Simulation summary

Calculations on a neutral fluorine vacancy (V_F) in PdRb2F2Cl2 (space group #25) (28-atom cell, from the pure elements) with HSE06 (remark: doubtful: it includes the strain energy of another functional's geometry) yield an energy of formation of 3.86 eV. Calculations on a neutral zinc vacancy (V_Zn) in ZnRu2W (space group #225) (32-atom cell, from the pure elements) with r2SCAN+D3(BJ) yield an energy of formation of 2.30 eV.